compound & symmetry & functional & magnitude of e²qQ/h at the Sc site [MHz] & highest-frequency Sc NQR line [MHz] & principal component of the electric field gradient at the antimony site [×10²¹ V/m²] & Sb-site field-gradient asymmetry parameter & magnitude of e²qQ/h at the Sb site [MHz] & highest-frequency Sb NQR line [MHz] \\
\hline
ScSr$_2$Sb$_2$ & #72 & r2SCAN+rVV10 & 17.3 & 3.54 & 8.05 & 0.22 & 106 & 31.4 \\